{"compound": "WMoAl₁₀", "space_group": "P312, trigonal", "system": "Cd_Al (site 5 of 5), 1 out of 40", "method": "DFT-PBE", "lattice constant a [Å]": 4.931, "lattice constant c [Å]": 8.896, "mean distance from the doped site to its 12 nearest neighbours [Å]": 2.843, "change in volume per atom [%]": 0.879}
{"compound": "InGaNAs", "space_group": "P3m1, trigonal", "method": "DFT-PBE", "density of states within about 0.2 eV of the Fermi level [states/eV per atom]": 0.344}
{"compound": "Zr₅Al₂C₃", "space_group": "C2/m, monoclinic", "system": "P_C (site 2 of 2), 1 out of 9", "method": "DFT (r2SCAN)", "remark": "doubtful: it includes the strain energy of another functional's geometry", "substitution energy [eV]": 0.04}
{"compound": "HgZnF4", "space_group": "Cmmm", "system": "(100) surface, 14.0 Å film", "method": "PBE0@PBE", "electron affinity [eV]": 5.64}